rhombohedral Cd$_{3}$In$_{2}$O$_{6}$ in R3m, $\mathrm{Pb_{In}}$ center (5-fold site), on 1 of 6 sublattice sites; PBEsol+D3; theoretical highest occupied to lowest unoccupied eigenvalue gap 0.000 eV
tetragonal GeMoSi in P4/nmm; PET-OMat-S (machine-learned potential); heat of formation -0.29 eV per atom
rhombohedral Al$_{2}$GaIn$_{3}$N$_{6}$ in R3, neutral $\mathrm{Al_{In}}$ center, 24-atom supercell; PBEsol; theoretical largest energy gap near the Fermi level 0.867 eV; theoretical highest occupied to lowest unoccupied eigenvalue gap 0.867 eV
NaCrF6 in Fm-3m; r2SCAN (remark: doubtful: the run may have ended in a false, metastable or unconverged electronic or spin state); theoretical energy gap 0.00 eV
hexagonal AlAuTi in P$\bar{6}$m2, (11$\bar{2}$0) facet, 8.7 Å thin film; PBEsol; D(E) averaged from about 0.2 eV below to about 0.2 eV above E$_{F}$ 1.155 states/eV per atom
orthorhombic Au$_{4}$S$_{3}$Tl$_{2}$ in Pmmn, neutral $\mathrm{S_{Au}}$ center (site 1 of 2), 36-atom supercell; HSE06; theoretical largest energy gap near the Fermi level 1.028 eV; theoretical highest occupied to lowest unoccupied eigenvalue gap 0.631 eV; total magnetization of the cell 1 μ_B; maximum site-projected spin moment 0.270 μ_B [lab value: undoped Au4S3Tl2 (phase not stated): band gap = 1.63 eV (direct)]
tetragonal BiNbZr$_{2}$ in P4/mmm, (110) facet, 15.5 Å thin film; HSE06; D(E) averaged from about 0.2 eV below to about 0.2 eV above E$_{F}$ 0.560 states/eV per atom
monoclinic NiRh$_{4}$Zn in C2/m, (010) facet, 3.9 Å thin film; PBEsol (remark: doubtful); D(E) averaged from about 0.2 eV below to about 0.2 eV above E$_{F}$ 1.938 states/eV per atom
Y3Pd12In in P4/mmm, Sc substituting for Y (site 2 of 2), 1 in 6; r2SCAN; cell parameter a 4.067 angstrom; lattice constant c 16.15 angstrom; average distance from the dopant site to its 12 nearest neighbors 2.841 angstrom; lattice volume change on a per-atom basis -1.090 %
cubic FeIr$_{3}$ in Pm$\bar{3}$m, $\mathrm{Pt_{Ir}}$ center, Pt doping level: 16.7%; r2SCAN; spin polarization near the Fermi level 20.52 %; total magnetization of the cell 7.824 μ_B
PdZn3 in Pm-3m, (111) surface, 6.6 Å film; r2SCAN; specific surface energy 1.04 J/m^2
tetragonal BiIn$_{4}$Te$_{3}$ in I4/mmm, neutral $\mathrm{V_{Te}}$ center (site 2 of 2), 32-atom supercell, elemental reference states; PET-OMat-S (machine-learned potential); ΔE$_{f}$ 1.08 eV
monoclinic Ga$_{2}$MgPt$_{2}$ in Cm; r2SCAN; D(E) averaged from about 0.4 eV below to about 0.4 eV above E$_{F}$ 0.320 states/eV per atom; enthalpy of mixing ΔH$_{mix}$ from the P$\bar{3}$m1 end members Pt$_{2}$Mg$_{3}$ and Pt$_{2}$Ga$_{3}$ -65.32 meV atom⁻¹
monoclinic Cd$_{4}$Se$_{6}$Si in Cc, $\mathrm{In_{Si}}$ center, on 1 of 4 sublattice sites; LDA (remark: doubtful: it includes the strain energy of another functional's geometry); ΔE$_{sub}$ 1.56 eV
L12 Pd$_{3}$Ti, $\mathrm{Sc_{Ti}}$ center, on 1 of 8 sublattice sites; PBEsol (remark: doubtful: the k-mesh, or the interpolation on it, may be too coarse); D(E) averaged from about 0.4 eV below to about 0.4 eV above E$_{F}$ 0.280 states/eV per atom
Zr3Ir in Pm-3n; MS2 (remark: doubtful: it includes the strain energy of another functional's geometry); heat of formation -0.43 eV per atom